First-principles data

When CaAuZn3 (I4mm) is calculated with HSE06 hybrid DFT, the wavenumber of the lowest-lying optical phonon at the Brillouin zone centre (negative if imaginary) is 75.76 cm⁻¹.